First-principles data

Compound & Space group & Theory & Incompressibility [GPa] \\
\hline
MgZr$_{2}$O$_{5}$ & Cmcm & DFT-r2SCAN & 154 \\
Tl2Te3 & C2/c & DFT-r2SCAN & 22 \\